Calculated properties

formula, symmetry, system, method, remark, result
WMoSe₄, R3m, "neutral antisite Mo on the Se sublattice (site 4 of 4), cell size N_atoms = 24", DFT (LDA), -, calculated gap between filled and empty levels 0.000 eV
Hf2WCr3, R-3m, "neutral Cr vacancy, 24-atom cell", DFT (r2SCAN), -, density of states within about 0.4 eV of the Fermi level 0.856 states/eV per atom
MnPdTe4, -, "(010) film, about 8 Å thick ({11-20} on the underlying hexagonal axes), with Cd for the outermost Mn", DFT (PBEsol), -, density of states within about 0.2 eV of the Fermi level 0.500 states/eV per atom; largest spin moment on one atom 2.656 μB
HfZr₂TiTe₈, P2/m, -, r²SCAN+D3(BJ), -, density of states within about 0.4 eV of the Fermi level 0.337 states/eV per atom
Ba2Mn3As2O2, I4/mmm, "(100) surface, 5.9 Å film", hybrid DFT (HSE06), not the ground state, calculated band gap 0.00 eV
Pd₂Te₃, R-3c, "Br substituting for Te, site fraction 1/18", PET-OMAD-S (machine-learned potential), -, substitution energy -0.04 eV
Sn₅S₂Se₈, C2/m, "atomically thin sheet, 1 ML", HSE06+D3, -, calculated smallest direct gap 1.665 eV
SrPtIn₄, Cmcm, "(110) surface plane, film thickness 4.4 Å", WC, doubtful: it includes the strain energy of another functional's geometry, surface energy 0.93 J/m2
Rh₁₅Ir₂Pt₁₉, P-1, widely separated impurity pair, r²SCAN+SOC, -, density of states within about 0.4 eV of the Fermi level 1.429 states/eV per atom
BaCa₃Pd, -, "film, in (10-10) orientation,, film thickness ~14 Å, plane indexed on the ordered lattice", DFT (PBEsol), -, calculated band gap 0.00 eV
Y₃Ge₂, P4/mbm, "(101) surface plane, film thickness 7.3 Å", hybrid DFT (HSE06), -, density of states within about 0.2 eV of the Fermi level 0.637 states/eV per atom
TiTa₂Sb, P4₂/mmc, "Mo substituting for Ti, site fraction 1/8", DFT (r2SCAN), -, lattice constant a 5.281 Å; lattice constant c 5.187 Å; mean distance from the doped site to its 2 nearest neighbours 2.501 Å; change in volume per atom -0.374 %